Simulation summary

compound  space group  system  theory  remark  result
CsRbAg2Te2  P-3m1  -  r²SCAN  -  computed smallest direct gap 0.921 eV
rhombohedral SrAl2SnO6  R-3  -  r²SCAN+D3(BJ)  -  mean electronic relative permittivity 2.943; long-wavelength refractive index (mean over directions) 1.716; birefringence (extraordinary less ordinary index) -0.084
In3GaP3As  Pm  -  PET-OMAD-S+D3(BJ) (machine-learned potential)  -  lowest optical phonon at the zone centre (negative if imaginary) 50.94 cm⁻¹
NiCu2Sn2  P-6m2  +1.2% shear strain between [1-100] and [0001]  r²SCAN  without LO-TO splitting  highest zone-center phonon 244 cm⁻¹
tetragonal YPd2Ge2  I4/mmm  +1% uniaxial deformation along [100], cell otherwise fixed  TPSS  -  density of states within about 0.2 eV of the Fermi level 0.509 states/eV per atom
orthorhombic Ca4OS3  Pmn21  -  HSE06  -  volume 25.3 Å³ per atom
orthorhombic HfNbTa2Ge2  Cmcm  -  PBEsol  -  computed band gap 0.00 eV
rhombohedral RaSnF6  R-3  3 GPa  PBEsol  -  static dielectric constant 8.1